{"compound": "K2HgSi4O10", "space_group": "P-1", "method": "r²SCAN", "electrons per atom (filled shells, K 3p)": 6.0, "band centre from the valence band top (filled shells, K 3p) [eV]": -11.49, "electrons per atom (filled shells, Hg 5d)": 9.8, "band centre from the valence band top (filled shells, Hg 5d) [eV]": -4.53, "electrons per atom (filled shells, Si 3p)": 0.9, "band centre from the valence band top (filled shells, Si 3p) [eV]": -5.13}
{"compound": "Pb2MnAlO2(BO3)2", "space_group": "P21/c", "method": "r2SCAN+U", "electrons per atom (filled shells, Pb 6s)": 1.8, "band centre from the valence band top (filled shells, Pb 6s) [eV]": -6.40, "electrons per atom (filled shells, Pb 6p)": 1.0, "band centre from the valence band top (filled shells, Pb 6p) [eV]": -3.75, "electrons per atom (filled shells, Mn 3d)": 4.9, "band centre from the valence band top (filled shells, Mn 3d) [eV]": -3.80}
{"compound": "C16H12Cu2HgI4N2S", "space_group": "C2/c", "method": "r2SCAN+rVV10", "electrons per atom (filled shells, I 5p)": 5.5, "band centre from the valence band top (filled shells, I 5p) [eV]": -1.95}
{"compound": "NiCuAu2", "space_group": "Cmmm", "method": "r²SCAN", "electrons per atom (filled shells, Ni 3d)": 8.9, "band centre from the Fermi level (filled shells, Ni 3d) [eV]": -1.12, "electrons per atom (filled shells, Cu 3d)": 9.8, "band centre from the Fermi level (filled shells, Cu 3d) [eV]": -2.46, "electrons per atom (filled shells, Au 5d)": 9.7, "band centre from the Fermi level (filled shells, Au 5d) [eV]": -4.77}
{"compound": "Sr2CePaO6", "space_group": "P21/c", "method": "r²SCAN", "electrons per atom (filled shells, Ce 5d)": 1.2, "band centre from the valence band top (filled shells, Ce 5d) [eV]": -5.57, "electrons per atom (filled shells, Ce 4f)": 1.3, "band centre from the valence band top (filled shells, Ce 4f) [eV]": -0.62, "electrons per atom (filled shells, Pa 6d)": 1.7, "band centre from the valence band top (filled shells, Pa 6d) [eV]": -6.03}
{"compound": "CuSbTe3", "space_group": "P21/m", "method": "r2SCAN+rVV10", "electrons per atom (filled shells, Cu 3d)": 9.7, "band centre from the Fermi level (filled shells, Cu 3d) [eV]": -3.16, "electrons per atom (filled shells, Sb 5s)": 1.9, "band centre from the Fermi level (filled shells, Sb 5s) [eV]": -9.18, "electrons per atom (filled shells, Sb 5p)": 2.8, "electrons per atom (filled shells, Te 5s)": 1.9}
{"compound": "La2Cu3Zn4Ga", "space_group": "P-4m2", "method": "r²SCAN", "electrons per atom (filled shells, La 5d)": 2.6, "band centre from the Fermi level (filled shells, La 5d) [eV]": -2.16, "electrons per atom (filled shells, La 4f)": 0.2, "band centre from the Fermi level (filled shells, La 4f) [eV]": -1.56, "electrons per atom (filled shells, Cu 3d)": 9.8, "band centre from the Fermi level (filled shells, Cu 3d) [eV]": -3.07}
{"compound": "LiNp2I8", "space_group": "P-1", "method": "r2SCAN+rVV10", "electrons per atom (filled shells, Np 6d)": 2.1, "electrons per atom (filled shells, Np 5f)": 4.1, "band centre from the valence band top (filled shells, Np 5f) [eV]": -0.95, "electrons per atom (filled shells, I 5p)": 5.2, "band centre from the valence band top (filled shells, I 5p) [eV]": -2.12}